{"compound": "BaAuScS3", "space_group": "P21/m", "method": "r2SCAN shifted to the HSE06 gap", "calculated absorption onset relative to the band gap [eV]": 0.04, "photon energy hν at the 10 per micron onset of direct absorption [eV]": 2.78, "α_dir(589 nm) [per μm]": 3.7, "theoretical maximum power conversion efficiency of a 0.5 μm thick solar cell from direct absorption [%]": 15.2}
{"compound": "monoclinic Au2Sr6NS", "space_group": "P21/c", "method": "r2SCAN+rVV10", "DOS at EF [per eV per atom]": 0.63}
{"compound": "SrLaO2At", "space_group": "P21/m", "method": "r2SCAN+rVV10", "formation energy per atom [eV atom⁻¹]": -3.0}
{"compound": "tetragonal Fe2DyGe2", "space_group": "I4/mmm", "method": "r2SCAN", "free-carrier plasma frequency [eV]": 3.95, "square root of the mean-square Fermi velocity [×10⁵ m/s]": 5.73, "ρ0 × λ [×10⁻¹⁶ Ω m²]": 20.0, "plasma frequency along the direction where it is lowest [eV]": 3.73, "maximum plasma energy ħω_p [eV]": 4.36, "ρλ product along the best axis [×10⁻¹⁶ Ω m²]": 19.0}
{"compound": "tetragonal In5CoTm", "space_group": "P4/mmm", "method": "r2SCAN", "formation energy per atom [eV atom⁻¹]": -0.3}
{"compound": "La2Mg4RuPt", "space_group": "Amm2", "method": "r2SCAN", "formation energy per atom [eV atom⁻¹]": -0.5}
{"compound": "beta-NiC2O4", "method": "HSE06", "size of the largest magnetic moment inside any nickel atomic sphere [Bohr magnetons]": 1.72}
{"compound": "tetragonal Al3Cu2Ni", "space_group": "P4/mmm", "method": "r2SCAN", "average volume of nickel atoms by Bader partitioning [Å³]": 18.4, "average volume of copper atoms by Bader partitioning [Å³]": 17.7, "average volume of aluminum atoms by Bader partitioning [Å³]": 7.1}